| Formula | Symmetry | Case | Theory | Remark | LTC at 300 K with a 20 nm boundary MFP [W/m·K] | LTC at 300 K with a 100 nm boundary MFP [W/m·K] | LTC at 300 K with a 1000 nm boundary MFP [W/m·K] |
|---|---|---|---|---|---|---|---|
| zinc-blende AlP | F-43m | interstitial Zn atom ($\mathrm{Zn_{i}}$), defect charge +2, concentration 1e20 cm⁻³, carrier-phonon scattering not included | HSE06 (partly with r2SCAN force constants) + T-matrix and Boltzmann transport | the same calculation in r2SCAN missed its lab check on dopants that give free carriers; the defect's scattering is probably a little low | 9.64 | 17.6 | 28.5 |
| argutite (GeO$_2$) | - | interstitial B atom ($\mathrm{B_{i}}$), defect charge +3, conc. 1E20 cm-3, w/o free-carrier scattering, directional avg. | PBEsol (partly with r2SCAN force constants) + T-matrix and Boltzmann transport | the same calculation in r2SCAN missed its lab check on dopants that give free carriers; the defect's scattering is probably a little low | 11.1 | 18.1 | 26.5 |